Computed values

Formula & Space group & System & Theory & Remark & Result \\
\hline
KNaEuNbO$_{5}$ & P4/nmm, No. 129 & - & HSE06 & doubtful & theoretical maximum bandgap in the neighbourhood of the Fermi energy 3.567 eV \\
cobalt nickel silicide (CoNiSi$_{2}$) & Pmc2$_{1}$, No. 26 & (010) slab, 11.5 Å film & r2SCAN+rVV10 & - & vacuum work function 4.22 eV \\
Ti-Fe-Rh compound Ti$_{5}$Fe$_{4}$Rh & P4/mmm, No. 123 & (110) slab, 4.2 Å film & PBEsol & - & DOS within ~0.2 eV of E$_{F}$ 1.007 states/eV per atom; largest on-site spin moment 0.000 μB \\
manganese germanide (Mn$_{5}$Ge) & Cmmm, No. 65 & - & r2SCAN & doubtful & net magnetization 0.56 μB/atom \\
Mg$_{2}$Cd$_{3}$SSe$_{4}$ & R3m, No. 160 & - & LDA & - & effective mass of electrons 0.11 m_e \\
Ta-Ir compound TaIr & Pmma, No. 51 & vanadium-on-Ir substitution (site 2 of 2), 16.7% V & BEEF-vdW & - & DOS within ~0.4 eV of E$_{F}$ 0.733 states/eV per atom \\
Mn-Ni compound MnNi$_{2}$ & - & (001)-oriented film, about 11 Å thick ({100} on the underlying cubic axes), with Co for the outermost Mn & PBEsol & doubtful & DOS within ~0.2 eV of E$_{F}$ 1.212 states/eV per atom \\
ytterbium rhodium phosphide (YbRh$_{6}$P$_{4}$) & P3, No. 143 & - & HSE06 & - & DOS within ~0.4 eV of E$_{F}$ 0.370 states/eV per atom \\
Ti-Ni compound Ti$_{3}$Ni & Imm2, No. 44 & - & HSE06 & - & DOS within ~0.4 eV of E$_{F}$ 0.730 states/eV per atom \\
zirconium rhodium arsenide (ZrRhAs) & Pnma, No. 62 & (010) slab, 3.9 Å film & MS-B86bl & - & DOS within ~0.2 eV of E$_{F}$ 0.726 states/eV per atom \\
W-Co compound WCo & P6$_{3}$/mmc, No. 194 & - & HSE06 & - & DOS within ~0.4 eV of E$_{F}$ 0.560 states/eV per atom \\
Ca8PN4 & F-43m & (001) surface, 5.2 Å film & optPBE-vdW & doubtful: it includes the strain energy of another functional's geometry & surface formation energy 0.55 J/m2 \\
kesterite Cu2ZnGeS4 & I-4 & Be substituting for Zn, 1 in 4 & PBEsol & - & substitutional energy -0.44 eV \\
Ru-Co-Cu-Al compound RuCo$_{2}$CuAl$_{4}$ & I4/mmm, No. 139 & - & HSE03 & - & DOS within ~0.2 eV of E$_{F}$ 0.192 states/eV per atom \\
SnGeSe$_{3}$ & P2$_{1}$/c, No. 14 & - & DSH & - & theoretical maximum bandgap in the neighbourhood of the Fermi energy 1.674 eV; theoretical HOMO-LUMO gap 1.674 eV \\
Pt-Cu-Al compound Pt$_{2}$CuAl$_{6}$ & Immm, No. 71 & neutral Pt-on-Cu antisite (Pt$_{\mathrm{Cu}}$), 36-atom cell & r2SCAN & - & DOS within ~0.4 eV of E$_{F}$ 0.375 states/eV per atom \\
Rh5Co & P-3m1 & (10-10) surface, 4.6 Å film & r2SCAN+rVV10 & - & DOS within ~0.2 eV of E$_{F}$ 1.216 states/eV per atom; spin polarization near the Fermi level -13.20 %; largest on-site spin moment 2.242 μB \\
barium strontium gallium oxide (Ba$_{2}$SrGaO) & P4/mmm, No. 123 & - & HISS & - & DOS within ~0.4 eV of E$_{F}$ 0.484 states/eV per atom; modulus of rigidity (Hill average) 23.74 GPa; modulus of elasticity (Hill average) 58.72 GPa; second-order elastic constant C$_{11}$ 62.05 GPa; second-order elastic constant C$_{12}$ 12.35 GPa; second-order elastic constant C$_{13}$ 29.86 GPa \\
Sr$_{2}$In$_{4}$O$_{7}$N & P1, No. 1 & close pair & rev-vdW-DF2 & doubtful: it includes the strain energy of another functional's geometry & binding energy E$_{b}$ of the defect pair (negative for attraction) -0.132 eV \\
W2Ru3Ir3 & Pm & neutral W-on-Ir antisite (site 1 of 3), 32-atom cell, from the pure elements & HSE06 & doubtful: it includes the strain energy of another functional's geometry & formation enthalpy 1.90 eV \\
Pd-Al compound PdAl$_{2}$ & - & (110)-oriented film, about 15 Å thick & PBEsol & - & DOS within ~0.2 eV of E$_{F}$ 0.406 states/eV per atom \\
Pt-Ni-Cu-Al compound Pt$_{4}$NiCuAl$_{9}$ & Cm, No. 8 & neutral Al vacancy (V$_{\mathrm{Al}}$) (site 8 of 9), 45-atom cell, from the pure elements & vdW-DF2 & doubtful: it includes the strain energy of another functional's geometry & formation enthalpy 0.84 eV \\
CrRh2 & P-62m & - & r2SCAN & - & formation energy 0.01 eV atom⁻¹ \\
lanthanum phosphide (La$_{3}$P$_{2}$) & R$\bar{3}$m, No. 166 & - & PBEsol & - & lowest zone-center optical phonon frequency (negative if imaginary) 62.95 1/cm \\